Q: What does vdW-DF3-opt2 give for Se substituting for Te (site 3 of 3) in Ag2SnTe3 in Cc (1 in 18) (remark: doubtful: it includes the strain energy of another functional's geometry)?
A: The substitution energy E_sub is -0.20 eV.

Task: estimate the SevenNet-l3i5 (machine-learned potential) result for W on the vanadium site (W_{V}) in sulvanite-type copper vanadium telluride in P4̄3m, #215 (1 in 4).
Answer: substitution energy E_sub 1.45 eV

Task: estimate the DFT (r2SCAN) result for Br on the Se site (Br_{Se}) (site 1 of 8) in a sheet of HfTa₂TiSe₈ (1 in 32).
Answer: substitution energy E_sub -0.56 eV

Task: estimate the DFT (LDA) result for Si on the C site (Si_{C}) (next to 3 Hf and 3 Ta) in rhombohedral V₂HfTa₂C₅ in R3m, #160 (1 in 20) (remark: doubtful: it includes the strain energy of another functional's geometry).
Answer: substitution energy E_sub 4.17 eV

Q: What does DFT (r2SCAN) give for Sb on the Pd site (Sb_{Pd}) (site 2 of 2) in TiAl3-type Pd₃In (1 in 24) (remark: doubtful)?
A: The substitution energy E_sub is 0.68 eV.

Task: estimate the DFT (r2SCAN) result for Ba substituting for Lu in Lu2Si2O7 in C2/m (1 in 6).
Answer: substitution energy E_sub 4.79 eV

Task: estimate the DFT (r2SCAN) result for Fe on the Rh site (Fe_{Rh}) in hexagonal TiRh₃ in P6₃/mmc, #194 (1 in 18).
Answer: substitution energy E_sub 0.55 eV

Task: estimate the hybrid DFT (HSE06) result for Sb on the P site (Sb_{P}) (8-fold site) in tetragonal La₂ScRh₄P₃ in P4̄m2, #115 (1 in 12) (remark: doubtful: it includes the strain energy of another functional's geometry).
Answer: substitution energy E_sub 0.46 eV

Task: estimate the DFT-PBEsol result for Re on the Ta site (Re_{Ta}) in rhombohedral Ba₂LaTaO₆ in R3̄, #148 (1 in 4).
Answer: substitution energy E_sub 5.37 eV

Q: What does DFT (LDA) give for Nb substituting for Ta in Zr2TaMoC4 in P1 (1 in 4) (remark: doubtful: it includes the strain energy of another functional's geometry)?
A: The substitution energy E_sub is 0.15 eV.

Q: What does hybrid DFT (HSE06) give for B substituting for N in Hf3Zr3C4N2 in P-3m1 (1 in 6)?
A: The substitution energy E_sub is 2.84 eV.

Task: estimate the DFT (r2SCAN) result for Bi on the Mg site (Bi_{Mg}) in rhombohedral magnesium cyanamide (MgCN₂) in R3̄m, #166 (1 in 8).
Answer: substitution energy E_sub 6.84 eV

Q: What does DFT-PBEsol give for Pb substituting for In in InGaAl2P4 in Amm2 (1 in 4)?
A: The substitution energy E_sub is 1.69 eV.

Task: estimate the AM05 result for Sc on the Zn site (Sc_{Zn}) (site 2 of 2) in 4H-zinc sulphide (1 in 16) (remark: doubtful: it includes the strain energy of another functional's geometry).
Answer: substitution energy E_sub -0.39 eV

Q: What does MS1 give for Ga on the In site (Ga_{In}) (site 1 of 2) in triclinic CuZn₃InS₅ in P1, #1 (1 in 4) (remark: doubtful: it includes the strain energy of another functional's geometry)?
A: The substitution energy E_sub is -0.30 eV.

Q: What does MACE-MPA-0 (machine-learned potential) give for Ba on the Rb site (Ba_{Rb}) (4-fold site) in orthorhombic Rb₂PdO₂ in Cmc2₁, #36 (1 in 12)?
A: The substitution energy E_sub is -1.36 eV.

Task: estimate the DFT (r2SCAN) result for Ga on the Pt site (Ga_{Pt}) in trigonal Zr₂PtS₆ in P3̄m1, #164 (1 in 4) (remark: doubtful: it includes the strain energy of another functional's geometry).
Answer: substitution energy E_sub 0.46 eV

Task: estimate the DFT-PBEsol result for Y substituting for Sc (site 3 of 3) in Sc5AlN6 in P-3m1 (1 in 20).
Answer: substitution energy E_sub 1.20 eV

Q: What does PET-OMat-S (machine-learned potential) give for Si on the C site (Si_{C}) (site 2 of 2) in monoclinic LiC₂O₂ in C2/m, #12 (1 in 20)?
A: The substitution energy E_sub is -0.09 eV.

Q: What does hybrid DFT (HSE06) give for P on the S site (P_{S}) in triclinic HgZnC₄N₄S₄ in P1, #1 (1 in 8) (remark: doubtful: it includes the strain energy of another functional's geometry)?
A: The substitution energy E_sub is 1.49 eV.

Task: estimate the r2SCAN-L result for Si on the Ga site (Si_{Ga}) (site 2 of 3) in orthorhombic Ba₂PtPd₃Ga₄ in C222, #21 (1 in 12) (remark: doubtful: it includes the strain energy of another functional's geometry).
Answer: substitution energy E_sub 0.34 eV

Task: estimate the r2SCAN+D3(BJ)-ATM result for Se on the O site (Se_{O}) in orthorhombic disilicon dinitride oxide (Si₂N₂O) in Cmc2₁, #36 (1 in 12).
Answer: substitution energy E_sub 4.87 eV

Q: What does DFT (LDA) give for Ga on the Si site (Ga_{Si}) (site 1 of 2) in trigonal TiMo₂Si₂C₅ in P3m1, #156 (1 in 8) (remark: doubtful: it includes the strain energy of another functional's geometry)?
A: The substitution energy E_sub is 1.48 eV.

Q: What does vdW-DF-cx give for Sr substituting for In in chalcopyrite CuInS2 in I-42d (1 in 8) (remark: doubtful: it includes the strain energy of another functional's geometry)?
A: The substitution energy E_sub is -1.84 eV.